First-principles data

A sheet of NbWMo2S8 (space group Pm) (1 layer) was studied in DFT (r2SCAN), where its workfunction equals 5.98 eV.